DFT results

Crystal	Symmetry	System	Method	Remark	Result
amorphous In-Ga-Zn oxide (In:Ga:Zn = 2:1:1)	-	O atom (neighbours Zn at 1.89 Å (which has 3 O), Zn at 1.99 Å (4 O), In at 2.16 Å (4 O), In at 2.28 Å (6 O); 2.69 Å from the defect) at an O vacancy (charge 0; the missing O was bonded to 2 In and 2 Zn; nearest metals Zn at 1.6 Å, In at 1.9 Å, In at 2.2 Å, Zn at 2.4 Å and In at 3.5 Å)	r2SCAN ΔSCF	not checked against measurements; a learned potential made the glass	O 1s XPS binding energy shift vs. the mean over O atoms in the defect-free film 0.48 eV
bond scission of adsorbed CH2CHC that gives CHCHC* and H* on ruthenium (10-11)	-	-	harmonic transition-state theory on RPBE//rev-vdW-DF2	-	log10(kf/s⁻¹) at 200 °C 10.5; log10(kf/s⁻¹) at 300 °C 10.9; log10(kf/s⁻¹) at 400 °C 11.3; log10 of the reverse rate coefficient in s⁻¹ per surface site at 300 °C, for unit coverages of the reacting species 7.2
Si	Fd-3m, #227	full screw dislocation, Burgers vector 1/2⟨110⟩, line along ⟨110⟩, core structure: glide set, reconstructed with a double period, dipole array with cores 19 Å apart	r2SCAN	this method missed its lab check; the lowest core is split in two, so its energy depends on the cell	core energy relative to the lowest-energy core structure in r2SCAN 0.077 eV/Å
ZnGaInO4	P2/m, #10	hydrogen interstitial (H_i), row-ordered Ga/Zn, charge state +1, C1 symmetry (close to Cs)	RPBE at r2SCAN's lattice	-	H–O bond length at the defect 0.977 Å; d(H···O) from the defect H to the closest acceptor it faces 2.078 Å
In2O3 (amorphous)	-	O atom (bonded to 4 In; 3.64 Å from the defect) at interstitial H (charge +1; as a hydroxyl; nearest metals In at 2.5 Å, In at 2.5 Å, In at 2.6 Å, In at 2.7 Å and In at 2.8 Å)	r2SCAN	not checked against measurements; a learned potential made the glass; without the cell's charged background, about 0.2 eV higher per unit of positive charge; with the core hole its sign may differ	O 1s binding energy shift without final-state effects, relative to the O average in the defect-free film 0.54 eV; initial-state O 1s core-level binding energy shift relative to the same atom in the defect-free structure 0.06 eV
isolated In atom on substrate-free 1H-WSe2 single layer with a through-thickness Se divacancy, one Se atom missing from each face at the same lateral site	-	-	rev-vdW-DF2 on r2SCAN+rVV10 geometries	the same calculation in r2SCAN+rVV10 missed its lab check	binding energy at the most stable site, relative to the free atom (positive = bound) 2.07 eV; energy of the most strongly bound site measured from the adatom state on the pristine sheet -1.36 eV
bare (110)-oriented molybdenum surface	-	W atom (bonded to 6 F, and to Mo of the surface) of intact adsorbed WF6, surface coverage 0.89 nm⁻²	r2SCAN+rVV10	partly dissociated, with a bond stretched by over 18%; at best metastable, as a reacted form is lower	shortest W–F bond length 1.90 Å; largest bonded W–F distance 2.25 Å; r(W_ads–Mo_surf) 2.49 Å; height h above the top non-H atom of the adsorbate-free slab 2.1 Å
3C-SiC	-	diffusion of the N_C-V_C complex, path: the lowest for long-range travel, charge +2	HSE06	a rival form or path lies close; the pair may not be bound; not checked against measurements	pressure derivative of the migration barrier, dE_m/dP 1.9 Å³; biaxial strain sensitivity of the activation energy for migration, (001) plane, tension positive, signed minimum over orientations -225 meV/%; rate of change of the diffusion barrier with equibiaxial tensile strain in the (001) plane, highest value over orientations 317 meV/%; minimum strain derivative of the migration barrier over orientations, uniaxial stress along [110] (tensile strain positive) -173 meV/%; maximum strain derivative of the migration barrier over orientations, uniaxial stress along [110] (tensile strain positive) 192 meV/%
NiSi2	Fm-3m, #225	random distribution of silicon vacancies, concentration 18% on the silicon sublattice, 12.1 per 100 sites overall	PBEsol	not fully relaxed	rms displacement u_rms of atoms from their lattice sites 0.24 Å; largest principal strain against the perfect crystal at equal volume (in any cell, uncertain by up to 2 points) 1.6 %
α-quartz SiO2	P3_221, #154	lithium–nitrogen defect pair (Li_i–N_O), q = 0	r2SCAN	such values missed their lab check	O 1s EB(defective) − EB(pristine) in the initial-state picture for an atom 2.1 Å from the defect centre 0.03 eV; initial-state O 1s BE shift vs. pristine bulk (one atom at 2.7 Å from the defect center, lower-valued of 2 distinct environments there) -0.44 eV; initial-state ΔEB(O 1s) w.r.t. perfect crystal (avg. of 2 atoms at r = 2.7 Å from defect center, higher-valued of 2 site types at this r) 0.71 eV; O 1s EB(defective) − EB(pristine) in the initial-state picture for an atom 2.9 Å from the defect centre -0.55 eV; O 1s EB(defective) − EB(pristine) in the initial-state picture for an atom 3.1 Å from the defect centre -0.33 eV; O 1s EB(defective) − EB(pristine) in the initial-state picture for an atom 3.2 Å from the defect centre -0.33 eV
(Ga, W) co-doped anatase TiO2 (2 Ga_Ti + 1 W_Ti in 16 f.u.)	-	lowest-energy configuration found, relaxed to zero stress, space group P-4m2, parent anatase axes with a ≤ b	PBEsol	the same calculation in r2SCAN+rVV10 missed its lab check	soft phonon frequency for polarization along a 245 cm^-1; ω_soft (E ∥ b) 245 cm^-1; c-axis soft-mode frequency 324 cm^-1; proportion of the ionic dielectric response along a arising from the soft phonon 0.52; fractional soft-mode contribution to ε_ion along b 0.52; ratio of the soft-mode dielectric strength to the ionic permittivity along c 0.60
8-formula-unit perovskite CaTiO3 cell containing 1 Al in place of Ti and 1 H on interstitial sites	-	most favorable arrangement found, P1 symmetry, no external stress	PBEsol	not checked against measurements	ω_min of the optical phonons at Γ (41-atom cell, nonanalytic term excluded) 60 cm^-1; highest zone-centre optical phonon frequency in the 41-atom cell without LO-TO splitting 3263 cm^-1